DFT results

compound  space group  functional  remark  net magnetization [μB per atom]  measured
ordered Hf0.25Ti0.75O2  P-1  r2SCAN  -  0.00  -
Ba2MgTe3  Pnma  r2SCAN  -  0.00  -
Ge2SiAs3  C2/m  r2SCAN+rVV10  -  0.00  -
inverse perovskite Nd3InN  -  r2SCAN  4f moments left out  0.00  -
Sc2CdN  Cmcm  r2SCAN  the magnetic order is undecided  0.04  -
Gd2Ni7  R-3m  r2SCAN  -  1.39  Gd2Ni7 (phase not stated): saturation moment per atom = 1.406 μB
Sr2Zn6Si3  P-62m  r2SCAN  -  0.00  -
tetragonal cobalt(II) selenide  -  r2SCAN+rVV10  -  0.00  -
NaZr3N4  R-3m  r2SCAN  -  0.00  -
BiZr2O2  I4/mmm  r2SCAN+rVV10  -  0.00  -
La4Ge2Bi  I-42d  r2SCAN  the magnetic order is undecided  0.10  -
Li4Sc2O5  Cmmm  r2SCAN  -  0.00  -
Mg2Ga2Te2S3  P-3m1  r2SCAN+rVV10  -  0.00  -
CaBi2O4  C2/m  r2SCAN+rVV10  -  0.00  -
SrMg2Ga2N4  Cm  r2SCAN+rVV10  -  0.00  -
KLa5Te8  I-4  HSE06  -  0.00  -